{"formula": "AlGaIn₂N₄", "sg": "Pm", "xc": "PW91", "remark": "doubtful: it includes the strain energy of another functional's geometry", "alloy formation enthalpy from the Pm parent compounds Ga₃AlN₄ and In₃AlN₄ [meV per atom]": -1.270}